RhPdAuBi in F-43m was studied in r²SCAN, where its Rh 4d electron count per atom (filled states) equals 8.5, its centroid of the occupied Rh 4d PDOS (EF = 0) equals -1.86 eV, its Pd 4d electron count per atom (filled states) equals 9.4, its centroid of the occupied Pd 4d PDOS (EF = 0) equals -2.86 eV, its Au 5d electron count per atom (filled states) equals 9.7 and its centroid of the occupied Au 5d PDOS (EF = 0) equals -4.35 eV.

Mg3PdZn2 in P4/mmm was studied in r²SCAN, where its Pd 4d electron count per atom (filled states) equals 9.7, its centroid of the occupied Pd 4d PDOS (EF = 0) equals -3.34 eV, its Zn 3d electron count per atom (filled states) equals 10 and its centroid of the occupied Zn 3d PDOS (EF = 0) equals -7.69 eV.

C10H12N2O11S2U in P-1 was studied in r²SCAN+rVV10, where its S 3p electron count per atom (filled states) equals 1.2 and its mean energy of the filled sulfur 3p states measured from the valence band edge equals -5.95 eV.

Ba2PaWO6 in Fm-3m was studied in r²SCAN+U, where its Ba 5p electron count per atom (filled states) equals 5.9, its mean energy of the filled barium 5p states measured from the valence band edge equals -13.69 eV, its Pa 6d electron count per atom (filled states) equals 1.7, its mean energy of the filled protactinium 6d states measured from the valence band edge equals -5.35 eV, its Pa 5f electron count per atom (filled states) equals 1.6 and its mean energy of the filled protactinium 5f states measured from the valence band edge equals -4.16 eV.

Within r²SCAN+U, Ni5Te2O12 in C2 is found to have a Ni 3d electron count per atom (filled states) of 8.2, a mean energy of the filled nickel 3d states measured from the valence band edge of -3.24 eV, a Te 5s electron count per atom (filled states) of 0.7, a mean energy of the filled tellurium 5s states measured from the valence band edge of -10.15 eV, a Te 5p electron count per atom (filled states) of 1.2 and a mean energy of the filled tellurium 5p states measured from the valence band edge of -6.14 eV.

Within r²SCAN, Ag7Ga5 in C2/m is found to have an Ag 4d electron count per atom (filled states) of 9.8, a centroid of the occupied Ag 4d PDOS (EF = 0) of -5.27 eV, a Ga 4s electron count per atom (filled states) of 1.3, a centroid of the occupied Ga 4s PDOS (EF = 0) of -6.09 eV, a Ga 4p electron count per atom (filled states) of 2.3 and a centroid of the occupied Ga 4p PDOS (EF = 0) of -3.78 eV.

BaAg2SiSe2S2 in C2 was studied in r²SCAN+rVV10, where its Ag 4d electron count per atom (filled states) equals 9.8, its mean energy of the filled silver 4d states measured from the valence band edge equals -4.28 eV, its Ba 5p electron count per atom (filled states) equals 6.0, its mean energy of the filled barium 5p states measured from the valence band edge equals -13.61 eV, its Si 3p electron count per atom (filled states) equals 2.2 and its Se 4p electron count per atom (filled states) equals 4.9.

Within r²SCAN, Ni2Sb3 in R-3c is found to have a Ni 3d electron count per atom (filled states) of 8.9, a centroid of the occupied Ni 3d PDOS (EF = 0) of -2.44 eV, a Sb 5s electron count per atom (filled states) of 1.8, a centroid of the occupied Sb 5s PDOS (EF = 0) of -9.62 eV, a Sb 5p electron count per atom (filled states) of 3.4 and a centroid of the occupied Sb 5p PDOS (EF = 0) of -3.59 eV.

Within r²SCAN, MgAgSb in Pnma is found to have an Ag 4d electron count per atom (filled states) of 9.9, a centroid of the occupied Ag 4d PDOS (EF = 0) of -5.53 eV, a Sb 5s electron count per atom (filled states) of 1.8, a centroid of the occupied Sb 5s PDOS (EF = 0) of -9.82 eV, a Sb 5p electron count per atom (filled states) of 4.6 and a centroid of the occupied Sb 5p PDOS (EF = 0) of -3.04 eV.

Ti5V7 in P-3m1 was studied in r²SCAN, where its Ti 3d electron count per atom (filled states) equals 2.9, its centroid of the occupied Ti 3d PDOS (EF = 0) equals -0.97 eV, its V 3d electron count per atom (filled states) equals 4.0 and its centroid of the occupied V 3d PDOS (EF = 0) equals -1.30 eV.

Within r²SCAN, MnSn in P6/mmm is found to have a Mn 3d electron count per atom (filled states) of 5.7, a centroid of the occupied Mn 3d PDOS (EF = 0) of -2.74 eV, a Sn 5s electron count per atom (filled states) of 1.5, a centroid of the occupied Sn 5s PDOS (EF = 0) of -7.70 eV, a Sn 5p electron count per atom (filled states) of 2.9 and a centroid of the occupied Sn 5p PDOS (EF = 0) of -3.13 eV.

Within r²SCAN, Ca3Ag2Ga2 in Pbcm is found to have an Ag 4d electron count per atom (filled states) of 9.8, a centroid of the occupied Ag 4d PDOS (EF = 0) of -5.32 eV, a Ga 4s electron count per atom (filled states) of 1.6, a centroid of the occupied Ga 4s PDOS (EF = 0) of -6.15 eV, a Ga 4p electron count per atom (filled states) of 3.3 and a centroid of the occupied Ga 4p PDOS (EF = 0) of -1.66 eV.

Within r²SCAN, Sc8C3ON3 in R-3m is found to have a Sc 3d electron count per atom (filled states) of 1.6, a centroid of the occupied Sc 3d PDOS (EF = 0) of -2.22 eV, a C 2p electron count per atom (filled states) of 3.4, a centroid of the occupied C 2p PDOS (EF = 0) of -1.43 eV, an O 2p electron count per atom (filled states) of 5.0 and a centroid of the occupied O 2p PDOS (EF = 0) of -5.69 eV.

CaRuB4 in Cmmm was studied in r²SCAN, where its Ru 4d electron count per atom (filled states) equals 7.0, its centroid of the occupied Ru 4d PDOS (EF = 0) equals -3.18 eV, its B 2p electron count per atom (filled states) equals 2.6 and its centroid of the occupied B 2p PDOS (EF = 0) equals -4.08 eV.

Within r²SCAN+rVV10, Na2AgCdCl5 in Cmc21 is found to have an Ag 4d electron count per atom (filled states) of 9.9, a mean energy of the filled silver 4d states measured from the valence band edge of -1.61 eV, a Cd 4d electron count per atom (filled states) of 10, a mean energy of the filled cadmium 4d states measured from the valence band edge of -7.46 eV, a Cl 3p electron count per atom (filled states) of 5.7 and a mean energy of the filled chlorine 3p states measured from the valence band edge of -2.44 eV.

Nb12In3Si in Pmmm was studied in r²SCAN, where its Nb 4d electron count per atom (filled states) equals 4.3, its centroid of the occupied Nb 4d PDOS (EF = 0) equals -1.81 eV, its In 5s electron count per atom (filled states) equals 1.0, its centroid of the occupied In 5s PDOS (EF = 0) equals -6.52 eV, its In 5p electron count per atom (filled states) equals 2.3 and its centroid of the occupied In 5p PDOS (EF = 0) equals -2.57 eV.

La3Zn4Ge2 in C2/m was studied in r²SCAN, where its La 5d electron count per atom (filled states) equals 2.4, its centroid of the occupied La 5d PDOS (EF = 0) equals -1.88 eV, its La 4f electron count per atom (filled states) equals 0.2, its centroid of the occupied La 4f PDOS (EF = 0) equals -1.42 eV, its Zn 3d electron count per atom (filled states) equals 9.9 and its centroid of the occupied Zn 3d PDOS (EF = 0) equals -7.27 eV.

KCaMnCl6 in C2/c was studied in r²SCAN+U+rVV10, where its K 3p electron count per atom (filled states) equals 6.0, its mean energy of the filled potassium 3p states measured from the valence band edge equals -11.67 eV, its Mn 3d electron count per atom (filled states) equals 5.0, its mean energy of the filled manganese 3d states measured from the valence band edge equals -3.80 eV, its Cl 3p electron count per atom (filled states) equals 5.6 and its mean energy of the filled chlorine 3p states measured from the valence band edge equals -1.90 eV.

TlSnF7 in P2_1/c was studied in r²SCAN, where its Tl 6s electron count per atom (filled states) equals 0.6, its mean energy of the filled thallium 6s states measured from the valence band edge equals -4.56 eV, its Tl 6p electron count per atom (filled states) equals 0.5, its mean energy of the filled thallium 6p states measured from the valence band edge equals -2.48 eV, its Sn 5s electron count per atom (filled states) equals 0.5 and its mean energy of the filled tin 5s states measured from the valence band edge equals -5.30 eV.

Within r²SCAN+rVV10, K3La2PaSe6 in C2/m is found to have a Pa 5f electron count per atom (filled states) of 1.9, a centroid of the occupied Pa 5f PDOS (EF = 0) of -1.11 eV, a Se 4p electron count per atom (filled states) of 4.7 and a centroid of the occupied Se 4p PDOS (EF = 0) of -3.81 eV.

Sc4Ni3Si in Pmm2 was studied in r²SCAN, where its Sc 3d electron count per atom (filled states) equals 1.9, its centroid of the occupied Sc 3d PDOS (EF = 0) equals -1.92 eV, its Ni 3d electron count per atom (filled states) equals 8.9, its centroid of the occupied Ni 3d PDOS (EF = 0) equals -2.07 eV, its Si 3p electron count per atom (filled states) equals 3.3 and its centroid of the occupied Si 3p PDOS (EF = 0) equals -2.87 eV.

KCrHfS4 in Pm was studied in r²SCAN, where its K 3p electron count per atom (filled states) equals 6.0, its mean energy of the filled potassium 3p states measured from the valence band edge equals -13.70 eV, its Cr 3d electron count per atom (filled states) equals 4.7, its mean energy of the filled chromium 3d states measured from the valence band edge equals -2.04 eV, its Hf 5d electron count per atom (filled states) equals 2.6 and its S 3p electron count per atom (filled states) equals 4.8.

Within r²SCAN+rVV10, C2H5N3O4S2 in P2_12_12_1 is found to have a N 2p electron count per atom (filled states) of 3.6, a mean energy of the filled nitrogen 2p states measured from the valence band edge of -5.36 eV, a S 3p electron count per atom (filled states) of 2.5 and a mean energy of the filled sulfur 3p states measured from the valence band edge of -4.32 eV.

Within r²SCAN, Rb3Dy2TmO6 in C2/m is found to have an O 2p electron count per atom (filled states) of 5.1 and a mean energy of the filled oxygen 2p states measured from the valence band edge of -1.08 eV.